DFT results

According to r²SCAN molecular dynamics, the recoil ejection of Si from the surface of initially bare β-Si3N4(10-10), then modified (2 N replaced by 3 O: 3.0 per nm²) (kick along the outward normal to the Si atom, which has 1 Si-N and 3 Si-O bonds to the surface and lies 1.04 Å below the highest atom, 1.32 nm² cell at 0 K, one trajectory after a recoil of 22.08 eV) has a vertical rise Δz of Si at 4.48 fs of 0.54 Å, a vertical rise Δz of Si at 9.55 fs of 1.07 Å, a vertical rise Δz of Si at 14.19 fs of 1.52 Å, a vertical rise Δz of Si at 20.14 fs of 2.05 Å, a vertical rise Δz of Si at 26.73 fs of 2.58 Å and a vertical rise Δz of Si at 33.18 fs of 3.02 Å.